ordered CdS₀.₅Se₀.₅ [P4/nmm, #129] was studied in PET-MAD-S 1.6 (machine-learned potential) (remark: doubtful: it includes the strain energy of another functional's geometry), where its formation energy equals -0.70 eV atom⁻¹.
Within revPBE+D3(BJ), AlBN₂ [P3̄m1, #164] (external pressure of 1.5 GPa) is found to have a CBM effective mass of 0.57 mₑ.
Within r2SCAN, TaNbSiGe [Pmm2] (at 6 GPa) is found to have a calculated band gap of 0.00 eV.
Within PBEsol, L12 TiPd₃ (same cell size and shape as FePd₃) is found to have a Fermi velocity averaged over the Fermi surface of 2.682 10⁵ m/s.
A freestanding sheet of Ta₃MoSe₈ was studied in r2SCAN (remark: doubtful: it includes the strain energy of another functional's geometry), where its formation energy equals -0.81 eV atom⁻¹.
Within PBEsol, L10 NiPt [P4/mmm, #123] is found to have an average volume per atom of 12.8 Å³ per atom.
Ba₂HfNbO₆ [P4/mmm, #123] was studied in PBEsol, where its average volume per atom equals 14.0 Å³ per atom.
Within PET-OMat-S (machine-learned potential), C3Si [P63mc] (remark: without LO-TO splitting) is found to have a maximum zone-center phonon frequency (no LO-TO splitting) of 1111 1/cm.
Within mBJ, Pb3Zr2O7 [I4/mmm] is found to have a hole effective mass mh* harmonically averaged over directions of 0.641 mₑ.
ordered Na₀.₅Li₀.₅Br [P4/mmm, #123] was studied in PBEsol, where its shear modulus (VRH average) equals 14.63 GPa, its E_Hill equals 36.71 GPa, its single-crystal elastic constant C11 equals 43.39 GPa, its single-crystal elastic constant C12 equals 18.53 GPa and its single-crystal elastic constant C13 equals 12.51 GPa.
Within LAK, aluminum phosphide [P6̄m2, #187] is found to have a DOS within ~0.2 eV of EF of 0.245 states/eV per atom, a Fermi velocity averaged over the Fermi surface of 13.24 10⁵ m/s and an energy relative to wurtzite of 736.7 meV per atom.
Within PBE, Pd₂GeBi [Cm, #8] is found to have an average volume per atom of 19.5 Å³ per atom.
ordered CsAuI₁.₅Cl₁.₅ [Fmm2, #42] (uniaxial strain ∥ [001]: -1.2%) was studied in PET-OMAD-S+D3(BJ) (machine-learned potential), where its E_strained − E_unstrained equals 0.569 meV per atom and its uniaxial stress σ (positive in tension) equals -0.499 GPa.
Within LAK, ordered In₀.₂₅Ga₀.₅Al₀.₂₅Sb [Cm, #8] is found to have a calculated minimum direct energy gap of 0.719 eV.
Within PBEsol, potassium hexachlorostannate [Fm3̄m, #225] (external pressure of 1 GPa) is found to have a calculated band gap of 2.21 eV.
Within PBE, wurtzite gallium antimonide (uniaxial strain ∥ [0001]: -1.5%) is found to have a strain averaged over the two transverse directions of 0.309 %.
Within WC, a freestanding sheet of chromium sulfide bromide (in-plane uniaxial ε = +2.4%, ⊥ shortest lattice translation, other dimensions kept constant) is found to have a maximum spin magnetic moment on a single atom of 3.266 Bohr magnetons.
Within PBE, MnFe7 [P2/m] (+1% biaxial strain in the (001) plane) is found to have a maximum first-shell Fe–neighbour separation r_max of 2.480 Å and an out-of-plane strain normal to (001) of -0.786 %.
Within PET-OMAD-S (machine-learned potential), W₆PdZn [P4/mmm, #123] is found to have a bulk modulus of 286 GPa.
A freestanding sheet of Ti₂N₂FBr was studied in PET-OMat-S (machine-learned potential), where its lowest ω_opt(Γ) (< 0 if imaginary) equals -84.59 1/cm.
Within PBEsol, Ba₂SrTi₃O₉ [Cmm2, #35] is found to have an a-axis length of 5.585 Å, a b lattice parameter of 16.73 Å, a c-axis length of 4.003 Å, a density of 5.771 g/cm^3 and a nearest-neighbor distance averaged over all atoms of 2.083 Å.
SrAl₂HfO₆ [P4/mmm, #123] (external pressure of 3 GPa) was studied in r2SCAN, where its CBM effective mass equals 0.61 mₑ.
Within PBEsol, GeBiSbTe₄ [R3m, #160] (-1% isotropic strain within the (0001) plane) is found to have an out-of-plane strain normal to (0001) of 1.154 %.
V₆Ag₃O₁₃ [C2/m, #12] was studied in PBE+U, where its formation energy equals -1.98 eV atom⁻¹.
wurtzite Si₀.₅Ge₀.₅ (+3% biaxial (0001) strain at constant perpendicular cell length) was studied in GFN1-xTB (tight binding), where its E_strained − E_unstrained equals 21.47 meV per atom and its mean biaxial stress (tension positive) equals 4.501 GPa.
Within rigid-ion Morse (force field), ordered Mg₀.₅Zn₀.₅SnO₃ [R3, #146] (-1.5% isotropic strain within the (0001) plane) is found to have an E_strained − E_unstrained of 5.637 meV per atom and a mean biaxial stress (tension positive) of -5.404 GPa.
Ge₃C [P3m1, #156] was studied in r2SCAN, where its average volume per atom equals 17.2 Å³ per atom.
MgCdNF [P3m1, #156] was studied in PBEsol, where its lowest ω_opt(Γ) (< 0 if imaginary) equals 65.31 1/cm.
ordered Cd₀.₂₅Zn₀.₇₅CrO₃ [Im3̄, #204] was studied in PBE+U, where its magnetization M equals 0.40 μB/atom.
Within PBE+D3(BJ), TaMo₃S₆Se₂ [Pm, #6] (+1% isotropic strain within the (001) plane) is found to have an E_strained − E_unstrained of 2.608 meV per atom and a mean biaxial stress (tension positive) of 2.449 GPa.
rhombohedral LaAlO3 [R-3c] was studied in PBEsol, where its calculated band gap equals 3.95 eV. As measured, LaAlO3 (R-3c) has a band gap of 5.6 eV (perovskite).
InSnTe₂ [P4/mmm, #123] was studied in PET-OMat-S (machine-learned potential), where its formation energy equals -0.30 eV atom⁻¹.